DFT results

Task: estimate the PET-OMAD-S (machine-learned potential) result for Ba2YAuO6 (P4/mmm) (P4/mmm order with 67% unlike pairs).
Answer: volume 15 Å³ per atom

Task: estimate the GGA-PBEsol result for trigonal RbMgCrCl₆ (P312, #149) (AFM, alternating (101̄0) planes).
Answer: calculated band gap 1.9 eV